We ran r²SCAN+D3(BJ) on the neutral Hf vacancy in HfSnS4 (C2/m) (supercell of 36 atoms) and found that its mean outward shift of the defect site's first shell of neighbours is -0.339 Å and its largest shift of a host atom is 0.912 Å. We ran HSE06 on Ge substituting for Sn in BaAu2Sn (P63/mmc) (1 in 8) and found that its density of states within about 0.4 eV of the Fermi level is 0.382 states/eV per atom.